Computed values

crystal & case & functional & remark & A$_{iso}$(⁶⁹Ga) [MHz] & b(⁶⁹Ga) (axial hf term, A∥ = a + 2b) [MHz] \\
\hline
GaN (gallium nitride) & Mn$_{\mathrm{Ga}}$-Li$_{\mathrm{Ga}}$ pair, charge 0, spin 1, about Cs symmetry, nucleus: Ga with 4 N at 1.93 to 2.01 Å, 3.2 Å from the atom with the most spin, mean of 2 alike & r2SCAN on HSE06 geometries & the isotropic part lacks core polarization; in a test radical the isotropic part was over 25% off the all-electron value & 28.6 & 2.22 \\